Simulation summary

Formula, Space group, System, Theory, Remark, Result
monoclinic MgAu2F8, C2/m, "(11-1) slab, terminated by F over F, Au (out of AuF), F (out of AuF), F and Mg, from the bulk band edges", r2SCAN+rVV10, -, IP 8.58 eV
monoclinic Zn2Ge3O8, C2/m, "neutral vacancy on the oxygen sublattice, O-rich chemical potentials, position 4i, (x, y, z) = (0.1, 0, 0.37)", r2SCAN meta-GGA, -, unrelaxed E_form 5.00 eV; change in total magnetic moment 0.0 μB
C32H22F10N2O6, P-1, "H vacancy, site 2i at 0.26 0.74 0.36", r2SCAN+rVV10 with HSE06 band edges, further charges may be stable, (+/0) thermodynamic transition level above the valence band edge 0.40 eV; (+/0) thermodynamic transition level below the conduction band edge 3.14 eV
wurtzite ZnO, P63mc, N on O's site, r2SCAN meta-GGA, -, metastable (+/0) thermodynamic transition level above the valence band edge -0.10 eV
orthorhombic BaLaAgSe2S, Cmcm, "fluorine-for-selenium substitution, under the most favorable growth conditions for the defect", r2SCAN+rVV10 with HSE06 band edges, further charges may be stable, E_form (E_F at midgap) 1.66 eV
orthorhombic chromium monoboride, -, "(001) slab, terminated by CrB over CrB", r2SCAN meta-GGA, -, surface energy per unit area 3.59 J m-2
orthorhombic BaGdAuSe3, Cmcm, "(130) slab, terminated by Au over BaSe, from the bulk band edges", r2SCAN+rVV10, -, IP 4.24 eV
orthorhombic RbAgSe4, P2_12_12_1, "iodine-for-selenium substitution, Wyckoff 4a (0.19, 0.86, 0.1), at the chemical potential limit that most favors the defect", r2SCAN+rVV10 with HSE06 band edges, -, E_form (E_F at midgap) 1.29 eV
Bi2S6O21, P-1, "(001) surface, ending in O over O and S, from the bulk band edges", HSE06 hybrid DFT, -, E_vac − E_CBM 4.38 eV
orthorhombic MgScGaO4, Imma, zirconium-for-scandium substitution, r2SCAN with HSE06 band edges, further charges may be stable, (+/0) thermodynamic transition level above the valence band edge 4.33 eV; (+/0) thermodynamic transition level below the conduction band edge 0.45 eV
orthorhombic TlBaVO4, Pnma, "(001) slab, terminated by Ba over 2 O", r2SCAN meta-GGA, -, outward displacement of the outermost Ba atoms relative to the slab centre -0.26 Å
tetragonal NaInSnS4, I-4, "indium antisite on the sodium site, under the most favorable growth conditions for the defect", r2SCAN+rVV10 with HSE06 band edges, further charges may be stable, E_form (E_F at midgap) 0.94 eV
monoclinic HfO2, P21/c, Sc on Hf's site next to a vacancy of O, HSE06 hybrid DFT, -, (2+/+) thermodynamic transition level above the valence band edge 0.24 eV; (2+/+) thermodynamic transition level below the conduction band edge 5.45 eV; (+/0) thermodynamic transition level above the valence band edge 4.04 eV; (+/0) thermodynamic transition level below the conduction band edge 1.65 eV; (0/-) thermodynamic transition level above the valence band edge 4.52 eV; (0/-) thermodynamic transition level below the conduction band edge 1.16 eV
monoclinic lanthanum pyrosilicate, C2/m, "(31-1) slab, terminated by Si over LaO", r2SCAN meta-GGA, -, surface energy per unit area 0.86 J m-2
SrZn5, P6/mmm, "(0001) surface, ending in 3 Zn over SrZn2", r2SCAN meta-GGA, -, vacuum work function 4.57 eV
AgZnPS4, Pna21, interstitial S, HSE06 hybrid DFT, -, (0/2-) thermodynamic transition level above the valence band edge 2.70 eV; (0/2-) thermodynamic transition level below the conduction band edge 0.69 eV
Ba2CrO4, P21/c, "(010) surface, ending in half a plane of Ba2O2 over Ba, pattern: 2 of 2 that end so", r2SCAN+U, -, surface energy per unit area 0.71 J m-2
monoclinic aluminum(III) oxide, C2/m, "migration of the argon interstitial, θ-phase, charge state 0", r2SCAN meta-GGA, -, migration energy along [0 1 0] 0.36 eV; E_m in the (1 0 0) plane (upper bound) 3.20 eV; upper-bound estimate of the three-dimensional migration energy barrier 3.25 eV
TixSc1−xB2 (x = 0.5), P6/mmm, chemically disordered alloy, r2SCAN meta-GGA, -, volume per atom 9.2 A^3/atom
orthorhombic Gd4GeO8, Pnma, "(100) slab, terminated by 2 O over Gd and Ge, from the bulk band edges", r2SCAN meta-GGA, -, E_vac − E_CBM 1.88 eV
tetragonal LaMn2Si2B, P4/mmm, "(100) slab, terminated by half a plane of MnSi2 over LaMnB", r2SCAN meta-GGA, -, mean in-plane tensile surface stress 0.1 N/m
orthorhombic cesium tetrathioarsenate, Pnma, "holmium-for-cesium substitution, Wyckoff position 8d at (0.04, 0.54, 0.3), chemical potential limit that minimizes the defect formation energy", r2SCAN+rVV10 with HSE06 band edges, further charges may be stable, E_form (E_F at midgap) 2.07 eV
orthorhombic chromium dichloride, Pnnm, "(100) slab, terminated by Cl over Cr", r2SCAN+U, -, calculated E_g(surface) 1.90 eV
orthorhombic NiHfTe, Cmcm, -, r2SCAN+rVV10, -, exfoliation energy per unit area 25.4 meV/Å^2; exfoliation energy 56 meV/atom; monolayer density of states at the Fermi level 0.48 per eV per atom; monolayer WF 4.34 eV; layer thickness between outermost atomic planes 6.33 Å